First-principles data

## MgPbO2 (space group No. 99), 2D form, 4 layers thick
r2SCAN+rVV10 results
remark: doubtful
E_vac − E_CBM: 2.77 eV

## Pt3S2Se4 (space group No. 12), 2D form, 1L
r2SCAN+D3(BJ)-ATM results
E_vac − E_CBM: 4.39 eV